Calculated properties

compound & space group & system & method & remark & Q (V_C mechanism, equilibrium, Mo-rich, from the most stable site) [eV] & activation energy for C-vacancy-mediated diffusion at equilibrium under C-rich conditions, referenced to the most stable site [eV] \\
\hline
MoC & P-6m2 & dissolved Pt, rich limits set by the pure elements or spontaneous vacancies, ignoring other compounds & RPBE on r2SCAN geometries & the same calculation in r2SCAN missed its lab check; this route is in doubt & 7.13 & 8.23 \\